First-principles data

4H-SiC (P63mc), Be on Si's site, 4H polytype, charge 0, spin 1, on the hexagonal site of Si, about Cs symmetry, nucleus: Si with 4 C at 1.87 to 1.90 Å, 1.87 Å from the atom with the most spin, mean of 2 alike, the higher in isotropic coupling's size of 2 such by PBEsol on HSE06 geometries (remark: the isotropic part lacks core polarization) → isotropic ²⁹Si hyperfine coupling a 7.02 MHz, axial ²⁹Si hyperfine coupling b (A∥ = a + 2b) -0.73 MHz
alpha-quartz SiO2 (P3221), Zr–Al defect pair (Zr_Si–Al_Si), charge 0, spin 1/2, about C1 symmetry, nucleus: Si with 4 O at 1.60 to 1.62 Å, 4.78 Å from the atom with the most spin by PBEsol on HSE06 geometries (remark: HSE06, which gave the structure, may spread the hole too far; the isotropic part lacks core polarization) → isotropic ²⁹Si hyperfine coupling a 1.13 MHz, axial ²⁹Si hyperfine coupling b (A∥ = a + 2b) -0.12 MHz
beta-Si3N4, Ti–Si defect pair (Ti_Si–Si_N), charge +3, spin 1, on the N site with 3 Si at a mean 1.74 Å, about Cs symmetry, nucleus: Si with 4 N at 1.70 to 1.76 Å, 2.8 Å from the atom with the most spin by HSE06 (remark: the isotropic part lacks core polarization) → isotropic ²⁹Si hyperfine coupling a -1.38 MHz, axial ²⁹Si hyperfine coupling b (A∥ = a + 2b) -0.56 MHz
Si-I, Fe–Au defect pair (Fe_i–Au_Si), charge 0, spin 3/2, about Cs symmetry, nucleus: Si with 4 Si at 2.34 to 2.40 Å and 1 Fe at 2.61 Å, 2.61 Å from the atom with the most spin by PBEsol on HSE06 geometries (remark: another electronic state than HSE06's; not a gapped ground state in this method; the isotropic part lacks core polarization) → isotropic ²⁹Si hyperfine coupling a -6.15 MHz, axial ²⁹Si hyperfine coupling b (A∥ = a + 2b) 1.30 MHz
zinc-blende SiGe, Ag substituting for Si (Ag_Si), an ordered alloy, charge -1, spin 1, about C3v symmetry, nucleus: Si with 4 Ge at 2.39 to 2.41 Å, 3.9 Å from the atom with the most spin, mean of 6 alike by r²SCAN on HSE06 geometries (remark: the ground state is unsure; the isotropic part lacks core polarization) → isotropic ²⁹Si hyperfine coupling a -7.72 MHz, axial ²⁹Si hyperfine coupling b (A∥ = a + 2b) -1.92 MHz